MgCd4Se2Te3 (R3m), (11-20) surface, 6.7 Å film / DFT-r2SCAN / ionization potential (IP): 5.72 eV
Sr2HFCl2 (P-4m2) / DFT-HSE06 / calculated widest gap in the density of states around EF: 5.592 eV / calculated highest occupied to lowest unoccupied eigenvalue gap: 5.592 eV
ScIr2Ga4 (R-3m, no. 166) / PET-MAD-S 1.6 (machine-learned potential) / GH: 37.06 GPa / Young's modulus E in the Hill approximation: 101.7 GPa / C11: 217.5 GPa / C12: 129.9 GPa / C13: 74.76 GPa / C33: 204.8 GPa
KCdCO3F (P-6c2, no. 188), V_Cd (q = 0), 42-atom cell, from the pure elements / r²SCAN+rVV10 / formation energy: 5.87 eV